DFT results

With r2SCANh, we obtain for double perovskite Ba2CoReO6 a formation enthalpy of -2.4 eV atom⁻¹.
With r²SCAN, we obtain for CaGe2 [P-3m1] a formation enthalpy of -0.5 eV atom⁻¹.
With r²SCAN, we obtain for KZnP [P6_3/mmc] a formation enthalpy of -0.6 eV atom⁻¹.
With r²SCAN, we obtain for YAl3O6 [C2/c] a formation enthalpy of -3.4 eV atom⁻¹.